Calculated properties

With DFT-LDA, we obtain for Sc2MnZn in Cmmm (spins parallel) a near-Fermi-level density of states (DOS, window half-width ≈ 0.4 eV) of 1.138 states/eV per atom, a spin polarization around the Fermi energy of -45.53 % and a largest atomic spin magnetic moment of 1.629 μB.